{"formula": "Fe8WMoTi2", "sg": "P3m1", "xc": "optB88-vdW", "remark": "doubtful: it includes the strain energy of another functional's geometry", "ΔHf [eV/atom]": -0.16}
{"formula": "InGaAs2", "sg": "P3m1", "xc": "PBEsol", "average volume per atom [Å3/atom]": 25.4}